When SiH3Cl adsorbed on amorphous HfO2 with 6.7 OH per nm² (1.19 nm² cell) is calculated with ωB97M-V//r2SCAN+rVV10 (remark: not checked against measurements; one patch of a glass that a learned potential made), the adsorption energy for molecular (undissociated) adsorption, negative if favourable is -0.62 eV.